With MACE-MPA-0 (machine-learned potential), we obtain for InSb3Se6 (P21/m, monoclinic) a G_VRH of 8.20 GPa, a polycrystalline Young's modulus (Hill) of 20.43 GPa, a Poisson's ratio (Voigt–Reuss–Hill average) of 0.246, a speed of sound (longitudinal, polycrystalline) of 2.168 km/s, a S-wave velocity of the polycrystalline material of 1.258 km/s and a θD from elastic constants of 132.9 K.
Calculations on AlBa2 (C2/m, monoclinic) with PET-MAD-S 1.6 (machine-learned potential) yield a mean atomic volume of 48.5 Å³ per atom.
With DFT (PBEsol), we obtain for neutral V_Ga (site 1 of 2) in Ga2In5PSb6 (Cm, monoclinic) (42-atom supercell) (remark: doubtful: the moment doesn't fit the electron count, so bands are partly filled on this k-mesh) a total magnetic moment per cell of 0.733 μ_B and a largest local spin magnetic moment μ_spin of 0.084 μ_B.
With DFT (PBEsol), we obtain for the (1 1 0) face of PtCo2Fe (P4mm, tetragonal) (slab thickness = 5.6 Å) a magnetic moment of 1.69 μB/atom.
With PBEsol+D3, we obtain for S (sulfur) (C2/c, monoclinic) a direction-averaged hole mass mh (harmonic mean) of 0.370 m0.
Calculations on AlIn6PSb6 (P1, triclinic) with HSE06 hybrid DFT yield a calculated largest energy gap near the Fermi level of 0.798 eV and a calculated ε(lowest unoccupied) − ε(highest occupied) of 0.798 eV.
Calculations on PtPd4Ni4 (I4/mmm) with DFT-LDA yield an average DOS within approximately ±0.4 eV of the Fermi level of 1.567 states/eV per atom, a spin polarisation near the Fermi level of -49.29 % and a largest local spin magnetic moment μ_spin of 0.771 μ_B.
With DFT (PBEsol), we obtain for Hg_In in InPtCoHf (R3m, rhombohedral) (1 out of 8) an average DOS within approximately ±0.4 eV of the Fermi level of 0.574 states/eV per atom, a total magnetic moment per cell of 0.052 μ_B and a largest local spin magnetic moment μ_spin of 1.190 μ_B.
Calculations on Zn substituting for Cd in CsAgCdTe2 (I-4m2) (1 in 5) with r2SCAN meta-GGA yield a substitutional energy of 0.19 eV.
Calculations on the (110) surface of NbRhAl2 (P4/mmm) (10.4 Å film) with r2SCAN meta-GGA yield a calculated electronic band gap of 0.00 eV.
With r2SCAN meta-GGA, we obtain for Nb5Ir4Rh (P4/mmm) an average DOS within approximately ±0.4 eV of the Fermi level of 0.783 states/eV per atom.
With DFT (PBEsol), we obtain for neutral V_Pd (site 3 of 5) in CuPd14Ta (P4/mmm, tetragonal) (32-atom supercell) an average DOS within approximately ±0.4 eV of the Fermi level of 1.062 states/eV per atom.
Calculations on C_B (site 6 of 8) in Co3Fe5B8 (Pmm2, orthorhombic) (C doping level: 6.25%) with DFT (PBEsol) yield a unit cell dimension a of 2.814 angstrom, a unit-cell edge length b of 3.001 angstrom, a lattice parameter c of 14.44 angstrom, an average distance from the dopant site to its 2 nearest neighbors of 1.837 angstrom and a per-atom volume change ΔV/V0 of -0.483 %.
With r2SCAN meta-GGA, we obtain for Ir_Co (site 1 of 2) in Co2YLa (C2, monoclinic) (1 out of 14) a unit cell dimension a of 4.118 angstrom, a unit-cell edge length b of 10.64 angstrom, a lattice parameter c of 3.924 angstrom, an average distance from the dopant site to its 2 nearest neighbors of 2.487 angstrom and a per-atom volume change ΔV/V0 of 0.810 %.
With DFT-LDA, we obtain for W5Nb2Ta2 (Immm, orthorhombic) an average DOS within approximately ±0.4 eV of the Fermi level of 0.645 states/eV per atom.
Calculations on Ni3Pd3Co (Imm2, orthorhombic) with PBEsol+DMFT yield a calculated electronic band gap of 0.00 eV.